DFT results

## AlN(10-10) with 1 ML of OH on Al and 1 ML of H on N (1 ML = one per top-layer atom of that element), surface Al atom (bonded to 3 N and O, and to F of the adsorbate; 1.6 Å below the adsorbate-free surface's top heavy atom) beside intact adsorbed WF6, coverage 1.08 per nm²
r2SCAN ΔSCF on r2SCAN+rVV10 geometries results
remark: its lab check passed, but had no case like this; the surface is metastable, as it has a lower form; partly dissociated, with a bond stretched by over 18%; at best metastable, as a reacted form is lower; a bond of the surface opens
Al 2p3/2 binding energy shift relative to the substrate peak: 0.91 eV
initial-state Al 2p3/2 chemical shift referenced to the substrate signal: 0.61 eV
Al 2p3/2 XPS shift due to final-state effects, measured from the substrate's own peak: 0.30 eV

## α-Al2O3(0001) after hydroxylation, with 5.1 OH/nm² in terminal and 5.1 OH/nm² in bridging positions, surface Al atom (bonded to 4 O, and to Br of the adsorbate; 1.6 Å below the adsorbate-free surface's top heavy atom) beside reacted HBr (split into Br (on Al) and H (on O)), coverage 0.73 per nm²
PBEsol ΔSCF on r2SCAN+rVV10 geometries results
remark: its lab check passed, but had no case like this; other products may be lower
Al 2p3/2 binding energy shift relative to the substrate peak: 0.56 eV